r²SCAN predicts that Ce on Mg's site in rutile MgF2 (P42/mnm) (remark: this charge state isn't settled) has a d$_{min}$(Ce–F), q = +2 of 2.14 angstrom, an off-centre displacement of the Ce atom at charge +2 of 0.23 angstrom, a d$_{min}$(Ce–F), q = +1 of 2.23 angstrom, an off-centre displacement of the Ce atom at charge +1 of 0.03 angstrom, a d$_{min}$(Ce–F), q = 0 of 2.26 angstrom and an off-centre displacement of the Ce atom at charge 0 of 0.05 angstrom.